First-principles data

crystal, symmetry, case, functional, remark, result
Ca1 Mg1 P2 Se6, R3, "ultrathin sheet, 1L nanosheet", r2SCAN+D3(BJ), -, hole mass (harmonic mean over directions) 0.817 m_e
NiO2, R-3m, -, LAK, -, hole mass (harmonic mean over directions) 3.841 m_e
Br6 Pd1 Tl2, Fm-3m, -, mTASK, doubtful, hole mass (harmonic mean over directions) 1.400 m_e
Cd3 O1 S2, Cc, -, r²SCAN, -, hole mass (harmonic mean over directions) 0.410 m_e; energy of mixing from CdO and CdS in the P63mc structure 28.32 meV/atom